Calculated properties

CaI4 (P-1) by HSE → computed minimum direct energy gap 2.17 eV
Hf2TiO6 (Pbcn) by HSE → computed minimum direct energy gap 5.15 eV
Ca2(O2)Cl2 (C2/m) by HSE → computed minimum direct energy gap 5.28 eV
wurtzite magnesium telluride by HSE → computed minimum direct energy gap 3.31 eV, computed band gap with SOC 3.03 eV; vs measured: band gap = 3.49 eV (β, wurtzite, direct)
MgCd2O3 (Imm2) by HSE → computed minimum direct energy gap 1.93 eV
CaAsP2 (P-1) by HSE → computed minimum direct energy gap 0.36 eV
Zn4MnS5 (P3m1) by HSE → computed minimum direct energy gap 3.08 eV
Cu2B2Te3S (C2) by HSE → computed minimum direct energy gap 1.63 eV, theoretical density 5.97 g cm⁻³, formation energy with respect to competing phases 179 meV per atom
La3Re2O10 (C2/m) by r²SCAN → computed minimum direct energy gap 0.64 eV
Cu2MgSiS4 (Pmn21) by HSE → computed minimum direct energy gap 3.07 eV; vs measured: band gap = 3.2 eV (orthorhombic)
KInTe2 (I4/mcm) by HSE → computed minimum direct energy gap 1.99 eV
elpasolite K2NaYF6 by HSE → computed minimum direct energy gap 8.58 eV